First-principles data

Within LAK ΔSCF on r2SCAN geometries, an O atom (of a hydroxyl; neighbours Ga at 1.90 Å (which has 4 O), In at 2.22 Å (6 O), In at 2.47 Å (6 O); H at 1.038 Å; 1.04 Å from the defect) at interstitial H (charge -1; as a hydroxyl; nearest metals Ga at 2.3 Å, Ga at 2.4 Å, In at 2.8 Å, In at 2.8 Å and Zn at 2.9 Å) in amorphous In-Ga-Zn oxide (In:Ga:Zn = 1:1:2) (remark: a learned potential made the glass; it may ionize in a larger cell; metals trap two of the electrons, and in HSE06 such forms are almost never as stable as charge +1; includes a lasting rearrangement of the glass; without the cell's charged background, about 0.2 eV higher per unit of positive charge) is found to have a core-level O 1s binding-energy shift (relative to its element's mean in the defect-free film) of 1.41 eV.
Within r2SCAN+rVV10, a 6-atom rhenium nucleus on the clean RuAl(110) surface (no chemical reaction with the support) (remark: this method missed its lab check; the slab's magnetism may be an artefact) is found to have an energy of the heaped or upright form less the flat-lying form of 0.24 eV.
Within BEEF-vdW on rev-vdW-DF2 geometries, an ordered monolayer of the phosphonic acid C10H6F17O3P (R-PO(OH)2 → RPO3H* + ½ H2, R = 1H,1H,2H,2H-perfluorodecyl) on pristine Pd(111) (molecules packed at 3.81 per nm², 1 to a cell) (remark: this kind of calculation missed its lab check; r2SCAN+rVV10's magnetism here may be an artefact; such changes were mostly too negative) is found to have a change in work function on coating of 0.97 eV.
Within optB88-vdW//rev-vdW-DF2, the decomposition step of surface-bound cyclic C(CH3)(O)CHCHCHCH to cyclic C(CH3)(O)CHCCHCH plus adsorbed H on Rh(100) (remark: the same calculation in rev-vdW-DF2 missed its lab check) is found to have an activation barrier from the adsorbed reactant of 1.00 eV.
Within HSE06 ΔSCF on r2SCAN+rVV10 geometries, a C atom (bonded to H, N and C; one of 2 alike) of intact adsorbed pyridine on bare zinc-blende ZnS(110) (adsorbed at a surface density of 0.82 × 10¹⁴ per cm²) (remark: not checked against measurements; less sure, as electrons probably drifted into a level that the hole pulls down) is found to have a core-level C 1s binding-energy shift (relative to C bonded to H, N and C in gaseous pyridine) of 0.24 eV.
Within r2SCAN meta-GGA, a Ti–C defect pair (Ti_{Zr}–C_{O}) in monoclinic zirconium dioxide [P21/c] (charge state +2, at the O site coordinated by 3 Zr at 2.05–2.16 Å) (remark: such values missed their lab check, which had only other elements) is found to have an initial-state Zr 3d binding-energy shift from the perfect crystal (one atom 2.8 Å from the defect's centre) of 0.48 eV, an initial-state Zr 3d binding-energy shift from the perfect crystal (one atom 2.9 Å from the defect's centre) of 0.17 eV, an initial-state Zr 3d binding-energy shift from the perfect crystal (one atom 3.3 Å from the defect's centre) of 0.61 eV, an initial-state Zr 3d binding-energy shift from the perfect crystal (one atom 3.4 Å from the defect's centre) of 0.60 eV and an initial-state Zr 3d binding-energy shift from the perfect crystal (one atom 4.1 Å from the defect's centre) of 0.65 eV.
A Te–Al defect pair (Te_{Si}–Al_{Si}) in Si (silicon) (charge 0, spin 1/2, about C3v symmetry, nucleus: Si with 4 Si at 2.35 to 2.36 Å, 5.76 Å from the atom with the most spin, mean of 6 alike) was studied in r2SCAN on HSE06 geometries (remark: the cell is far too small for this state), where its net spin on the atom (in its Voronoi cell) equals 0.007 electrons.
A vacancy–C defect pair (V_{As}–C_{As}) in GaAs (gallium arsenide) (charge -1, spin 1/2, about C1 symmetry, nucleus: Ga with 4 As at 2.45 to 2.48 Å, 4.09 Å from the atom with the most spin) was studied in DD-PBE0 on HSE06 geometries (remark: this charge is never the stable one; the isotropic part lacks core polarization), where its isotropic ⁶⁹Ga hyperfine coupling a equals 170 MHz and its axial ⁶⁹Ga hyperfine coupling b (A∥ = a + 2b) equals 5.51 MHz.
Within r2SCAN-D4//ωB97X-D3(BJ), the reactant complex of the gas-phase ligand exchange Cu(dmap)2 + Al(CH3)2Cl → Cu(dmap)Cl + Al(dmap)(CH3)2 (doublet; dmap: 1-dimethylamino-2-propoxide) (remark: not checked against measurements) is found to have an enthalpy at 298 K relative to the separated reactants of -186.3 kJ/mol.
Within r2SCAN+rVV10, WCl5 adsorbed on bare GaN(10-10) (coverage 1.01 per nm², reacted: split into WCl4 (on Ga and N) and Cl (on Ga), 1 W-Cl bond opened) (remark: not checked against measurements; other products may be lower) is found to have a reactive adsorption energy from the gas (negative if exothermic) of -4.64 eV.
Within r2SCAN+rVV10//rev-vdW-DF2, H2O2 adsorbed on Ir(111) precovered with 1.9 hfac per nm² (1.61 nm² cell, hfac: hexafluoroacetylacetonate) (remark: the same calculation in rev-vdW-DF2 missed its lab check on clean surfaces; an adsorbed state may be short-lived; the clean surface's cell may differ in width) is found to have a change in adsorption energy from the clean surface (positive if weaker) of -0.37 eV.
the reaction Al(C2H5)3* → Al(C2H5)2* + C2H5* on Al/Sc-terminated Al3Sc(111) precovered with 2.5 (MeCp) per nm² (2.03 nm² cell) was studied in r2SCAN+rVV10//rev-vdW-DF2 (remark: the same calculation in rev-vdW-DF2 missed its lab check on clean surfaces' barriers; the layer rearranges into a higher form than its reference, and a lower one may exist; may include a further rebuilding of the surface; any barrier to entering the layer is left out), where its energy of the transition state relative to the gas-phase reactant equals 0.10 eV.
ZnO (space group P6_3mc) doped with 5.9×10²⁰ cm⁻³ of Nb replacing 1.39% of the Zn atoms (q = 0 dopants in a periodic supercell, undoped-host r2SCAN lattice parameters, site symmetry Cs, scalar-relativistic) was studied in TASK on r2SCAN geometries (remark: not checked against measurements; another form is close in energy, and other methods may prefer it), where its dopant scattering potential for electrons (rms matrix element times cell volume, between states 0.40 Å⁻¹ apart and 0.54 eV from the band edge) equals 26 eV Å³.
A Hf dopant on an Al site (Hf_{Al}) in AlN (aluminum nitride) (charge -1, spin 1, about Cs symmetry, nucleus: Al with 4 N at 1.87 to 1.91 Å, 5.35 Å from the atom with the most spin, mean of 2 alike) was studied in r2SCAN on HSE06 geometries (remark: the ground state is unsure), where its quadrupole coupling eQVzz/h of ²⁷Al equals 2.61 MHz and its net spin on the atom (in its Voronoi cell) equals 0.008 electrons.
Within rev-vdW-DF2//r2SCAN+rVV10, the etch step (*Ge)2(*SiH)Ge• + CH3F(g) → (*Ge)2(*SiH)GeF + CH3(g) (the dangling bond taking F from CH3F) on Si0.5Ge0.5(100)-2×1 with one H saturating the dangling bond of each dimer atom (cell area 1.22 nm²) (remark: not checked against measurements; one random arrangement of the alloy) is found to have an adsorption energy before reaction (negative if bound) of -0.22 eV, a reaction energy (from the separated reactants to the separated products) of 0.18 eV, a reaction energy (from the separated reactants to the adsorbed products, before desorption) of 0.05 eV and a desorption energy of the gaseous product of 0.13 eV.
Within ωB97M-V//r2SCAN+rVV10, the etch step (*C)2(*CH)CH + H(g) → (*C)(*CH)CH2 + *C• (H• breaking the C-C back bond) on H-terminated diamond(100)-(2×1) with one H per dimer atom (1.01 nm² supercell) (remark: r2SCAN+rVV10 missed its lab check on barriers; semilocal DFT tends to lower or remove radicals' barriers) is found to have an activation barrier (from the adsorbed state) of 1.79 eV, a transition-state energy (relative to the separated reactants) of 1.86 eV, a reverse barrier of 1.10 eV and an overall barrier (largest rise from any state to a later one) of 1.86 eV.
A N–Ge defect pair (N_{O}–Ge_{La}) in A-type lanthana (charge +1, spin 1/2, on the O site with 4 La at a mean 2.39 Å, about C1 symmetry, nucleus: Ge with 3 O at 1.78 to 1.82 Å and 1 N at 1.83 Å, part of the defect, 1.83 Å from the atom with the most spin) was studied in PBEsol on HSE06 geometries (remark: this charge is never the stable one), where its quadrupole coupling eQVzz/h of ⁷³Ge equals -37.7 MHz and its net spin on the atom (in its Voronoi cell) equals 0.002 electrons.
An O atom (bonded to 1 In, 1 Ga and 1 Zn; 3.14 Å from the defect) at an O vacancy holding one H (charge +1; as H on metal; the missing O was bonded to 1 In, 1 Ga and 2 Zn; nearest metals Zn at 1.9 Å, Zn at 2.0 Å, Ga at 2.4 Å, In at 2.4 Å and Zn at 2.9 Å) in amorphous oxide with a metal composition of In:Ga:Zn = 1:3:6 was studied in LAK on r2SCAN geometries (remark: such values missed their lab check; a learned potential made the glass), where its quadrupole coupling C_Q of ¹⁷O equals 3.18 MHz.
Within r2SCAN+rVV10, the band of the bend of OH bonded to two Hf and Mo (mixed with the bend of OH bonded to two Hf; the higher in wavenumber of 2 such; one mode per cell) at the reacting site after the step O-H* + MoO2Cl2 → O-MoO2Cl* + HCl on hydroxylated monoclinic HfO2(001) (bridging OH density 7.6 nm⁻²) (1.1 nm² surface cell) (remark: the product may have lower forms) is found to have a share of the named motion in the band of 74 %.
perovskite (SrTiO3)_8 containing 6 Sr-site Nd and 6 Ti-site Al (one quasi-random cell, stress-free, space group Amm2, pseudocubic axes a ≤ b ≤ c, single domain at 0 K and fixed strain) was studied in r2SCAN+rVV10 with PBEsol's Born charges and ε∞ (remark: this method missed its lab check; omits the quantum motion that keeps real SrTiO3 non-polar), where its mean static permittivity equals 28.3, its static permittivity along a equals 31.2, its static permittivity along b equals 26.9 and its static permittivity along c equals 26.9.
Within DD-PBE0 on HSE06 geometries, Ca on Al's site in alpha-Al2O3 [R-3c] (charge 0, spin 1/2, about C1 symmetry, nucleus: Al with 6 O at 1.84 to 2.00 Å, 1.87 Å from the atom with the most spin) (remark: the sign means little, as η is near 1) is found to have a quadrupole coupling eQVzz/h of ²⁷Al of -2.29 MHz.
Within r2SCAN meta-GGA, a Zn atom (bonded to 5 O; to 4 O without the defect; 3.52 Å from the defect) at an O vacancy (charge +2; the missing O was bonded to 3 In; nearest metals In at 2.4 Å, In at 2.5 Å, In at 3.0 Å, Zn at 3.1 Å and In at 3.2 Å) in amorphous oxide with a metal composition of In:Ga:Zn = 3:1:1 (remark: such values missed their lab check; a learned potential made the glass) is found to have a quadrupole coupling C_Q of ⁶⁷Zn of 15.7 MHz and a field-gradient asymmetry η of 0.60.
Within r2SCAN meta-GGA, indium-doped, cation-deficient Zn0.67Mg0.33O, hexagonal BN-like polymorph with planarity enforced, 4.17% dopant and 2.08% compensating vacancies on cation sites (fully relaxed Zn29Mg16In2O48 supercell, one special quasi-random structure) (remark: not checked against measurements) is found to have a lattice constant a of 3.465 Å and a lattice constant c of 4.355 Å.
Within r2SCAN+rVV10//rev-vdW-DF2, the elementary step SiBrCl2* → SiCl2* + Br* on the Si-terminated (210) surface of HfSi (cell with b < c < a) (remark: the same calculation in rev-vdW-DF2 missed its lab check) is found to have an activation barrier from the adsorbed reactant of 0.08 eV.
Within PBEsol on HSE06 geometries, an Y dopant on a Sn site (Y_{Sn}) in tetragonal rutile tin dioxide (charge 0, spin 1/2, about Cs symmetry, nucleus: Sn with 6 O at 1.99 to 2.15 Å, 2.15 Å from the atom with the most spin) is found to have a net spin on the atom (in its Voronoi cell) of -0.005 electrons.
Within HSE06-D3(BJ)//r2SCAN+rVV10, the ligand transfer F* + Al(C2H5)3 → C2H5* + AlF(C2H5)2, which hands C2H5 to a top Sc atom (originally bonded to 5 F) on fivefold-coordinated site on ScF3(100) (1.62 nm² supercell) (remark: not checked against measurements) is found to have an adsorption energy before reaction (negative if bound) of -2.09 eV, a reaction energy (from the separated reactants to the adsorbed products, before desorption) of -0.95 eV and a reaction energy (from the separated reactants to the separated products, in the surface's lowest form found) of 0.76 eV.
Within LAK on r2SCAN geometries, an O atom (bonded to 2 Ga and 2 Zn; 3.02 Å from the defect) at an O vacancy (charge 0; the missing O was bonded to 2 Ga and 1 Zn; nearest metals Ga at 1.3 Å, Zn at 1.8 Å, Ga at 2.4 Å, Ga at 2.9 Å and Zn at 3.5 Å) in Ga-Zn-O in the amorphous phase (Ga:Zn at. ratio 5:1) (remark: such values missed their lab check; a learned potential made the glass) is found to have a quadrupole coupling C_Q of ¹⁷O of 2.49 MHz.
Within DFT-LDA, iron-doped zinc blende AlN, 4.17 at.% on the cation sublattice (fully relaxed Al46Fe2N48 supercell, one special quasi-random structure) (remark: not checked against measurements) is found to have a lattice constant a of 4.347 Å.
Within HISS, interstitial O near the interface of HfO2/SiO2 on Si(110) (0.7 Å into the amorphous SiO2 from interface 1, the upper (110) face of Si against SiO2, bonded to 2 Si at charge 0, bonded to 2 Si at charge -2) (remark: one site in one model; shallow levels aren't counted; the defect moves or rebonds away from this site) is found to have a stable charge across the gap of Si of 0.00 e.
Within HSE06 on r2SCAN geometries, an O atom (bonded to 2 Ga and 1 Zn; 3.75 Å from the defect) at interstitial H (charge +1; as a hydroxyl; nearest metals Ga at 2.5 Å, Zn at 2.5 Å, Zn at 2.8 Å, Ga at 3.0 Å and Zn at 3.3 Å) in amorphous Ga-Zn oxide (Ga:Zn = 1:2) (remark: such values missed their lab check; a learned potential made the glass; includes a lasting rearrangement of the glass) is found to have a quadrupole coupling C_Q of ¹⁷O of 5.87 MHz.
A metal with a share of the trapped electrons at interstitial H (charge -1; with two electrons trapped on metals) in amorphous oxide with a metal composition of In:Ga:Zn = 1:2:1 was studied in HSE06 on r2SCAN geometries (remark: such values missed their lab check, which had only other elements; a learned potential made the glass; some sites may ionize in a larger cell; most sites include a lasting rearrangement of the glass; most sites are probably less stable than at charge +1), where its size of the quadrupole coupling C_Q of ¹¹⁵In (mean over 27 sites where that is In) equals 359 MHz, its size of the quadrupole coupling C_Q of ¹¹⁵In (lowest of 27 sites where that is In) equals 217 MHz, its size of the quadrupole coupling C_Q of ¹¹⁵In (highest of 27 sites where that is In) equals 549 MHz, its scatter (1σ) of the size of the quadrupole coupling C_Q of ¹¹⁵In (over 27 sites where that is In) equals 81 MHz, its size of the quadrupole coupling C_Q of ¹¹⁵In (mean over the 9 sites where it's bonded to 3 O) equals 393 MHz and its size of the quadrupole coupling C_Q of ¹¹⁵In (mean over the 13 sites where it's bonded to 4 O) equals 335 MHz.
Within r2SCAN on HSE06 geometries, Al on Si's site next to S on O's site in alpha-quartz SiO2 [P3221] (charge +2, spin 1/2, about C1 symmetry, nucleus: O with 2 Si at 1.59 to 1.64 Å, 3.05 Å from the atom with the most spin) is found to have a quadrupole coupling eQVzz/h of ¹⁷O of -5.58 MHz and a net spin on the atom (in its Voronoi cell) of 0.015 electrons.